DFT results

- B on C's site with added H near the interface of SiO2 on the polar faces of 4H-SiC, 6.4 Å into the 4H-SiC from interface 1, the Si face, (0001), of 4H-SiC against SiO2: HISS (remark: one site in one model; shallow levels aren't counted; the passivant doesn't stay bonded at the defect) equilibrium charge state for EF = E_VBM of 4H-SiC 0.00 e, stable defect charge in the n-type limit (EF = E_CBM) of 4H-SiC -2 e